{"formula": "In7CdSe8", "sg": "Pm", "case": "middle pair", "xc": "GAM", "remark": "doubtful: it includes the strain energy of another functional's geometry", "pair interaction energy (negative = attractive) [eV]": 0.060}
{"formula": "Au2VTi5", "sg": "P-4m2", "case": "neutral Au on the vanadium site (Au_V), 32-atom cell, from the pure elements", "xc": "vdW-DF-C09", "remark": "doubtful: it includes the strain energy of another functional's geometry", "ΔEf [eV]": -0.4}
{"formula": "TaAsO5", "sg": "P4/n", "case": "(100) surface, 13.3 Å film", "xc": "PBEsol", "calculated energy band gap [eV]": 2.7}
{"formula": "Mo2WSSe5", "sg": "Cm", "case": "ultrathin sheet, 2 layers", "xc": "r2SCAN+D3(BJ)", "hole effective mass (harmonic mean over directions) [m0]": 1.267}
{"formula": "Ca4Sr4Ba5", "sg": "P-1", "case": "Y atom occupying a Sr lattice site (Y_Sr), 1 in 8", "xc": "r2SCAN+SOC", "remark": "doubtful: it includes the strain energy of another functional's geometry", "substitution energy [eV]": 0.8}
{"formula": "RhRuNbSc", "sg": "F-43m", "case": "(1 1 0) face, 6.7 Å film", "xc": "PBEsol", "calculated energy band gap [eV]": 0.0}
{"formula": "TiZr2Te6", "sg": "C2/m", "case": "ultrathin sheet, 1 layer", "xc": "r2SCAN+rVV10", "heat of formation [eV per atom]": -0.9}
{"formula": "GaAl2P2Sb", "sg": "Cm", "xc": "PBEsol", "remark": "doubtful", "hole effective mass (harmonic mean over directions) [m0]": 0.388}
{"formula": "AlGa5N6", "sg": "Pmm2", "case": "neutral F interstitial defect (F_i), 48-atom cell, from the pure elements", "xc": "HSE06", "remark": "doubtful: it includes the strain energy of another functional's geometry", "ΔEf [eV]": 1.8}
{"formula": "W2TaTi2N5", "sg": "P3m1", "case": "neutral W on the Ti site (W_Ti) (site 2 of 2), 40-atom cell, from the pure elements", "xc": "HSE06", "remark": "doubtful: it includes the strain energy of another functional's geometry", "ΔEf [eV]": 1.6}
{"formula": "MgSr3Ba4Si4", "sg": "Pm", "xc": "LAK", "CBM effective mass [m0]": 0.27}
{"formula": "AlGa2P3", "sg": "Cc", "case": "(0 1 0) face, 11.6 Å film", "xc": "LDA", "VBM depth below vacuum [eV]": 5.5}
{"formula": "Zn2GeSiN4", "sg": "I-4", "case": "In atom occupying a Ge lattice site (In_Ge), 1 in 4", "xc": "PBEsol", "substitution energy [eV]": 3.0}
{"formula": "Al2Ti", "sg": "Cmmm", "case": "As atom occupying an Al lattice site (As_Al) (site 3 of 3), 1 in 24", "xc": "r2SCAN", "electronic DOS in a window of about ±0.4 eV centered on the Fermi energy [states/eV per atom]": 0.435}
{"formula": "Ge4SeTe3", "sg": "P2/c", "xc": "LDA", "calculated energy band gap [eV]": 0.4}
{"formula": "Ga3InSb4", "sg": "Pm", "case": "Ge atom occupying a Ga lattice site (Ge_Ga) (site 2 of 3), 1 in 12", "xc": "PBEsol", "calculated HOMO-LUMO gap [eV]": 0.000}
{"formula": "MgLiCl2Br", "sg": "P21/m", "case": "(1 0 0) face, 12.5 Å film", "xc": "rVV10", "surface energy [J/m^2]": 0.4}
{"formula": "Zn3Au2Y3", "sg": "Cmcm", "case": "(1 1 0) face, 8.1 Å film", "xc": "HSE06", "calculated energy band gap [eV]": 0.0}
{"formula": "ZnNi3Ta2", "sg": "P63/mmc", "xc": "SevenNet-0 (machine-learned potential)", "remark": "without LO-TO splitting", "highest optical phonon frequency at Γ [cm-1]": 349}
{"formula": "BiTe2", "sg": "C2/m", "case": "ultrathin sheet, 2 layers", "xc": "HISS", "calculated energy band gap [eV]": 1.2}
{"formula": "AgCu8", "sg": "R-3", "case": "(0001) surface, 12.5 Å film", "xc": "r2SCAN+SOC", "remark": "doubtful: it includes the strain energy of another functional's geometry", "surface energy [J/m^2]": 1.6}
{"formula": "CaPb2O2Cl2", "case": "In substituting for Pb in a sheet, 1 in 10", "xc": "HSE06", "remark": "doubtful", "CBM depth below vacuum [eV]": 3.8}
{"formula": "Cu6NiCo", "sg": "R3m", "xc": "PBEsol", "average volume per atom [Å3/atom]": 11}
{"formula": "BiMgBaH", "sg": "P4/nmm", "case": "(1 0 1) face, 8.4 Å film", "xc": "HSEsol", "remark": "doubtful: it includes the strain energy of another functional's geometry", "surface energy [J/m^2]": 0.6}